At the HSE06 level, Ba4TeSI2 (P-1) (remark: doubtful: it includes the strain energy of another functional's geometry) shows a formation energy from the elements of -1.84 eV per atom. At the PBEsol+D3(BJ) level, MgCdHgTe3 (C2221) shows a formation energy from the elements of -0.32 eV per atom.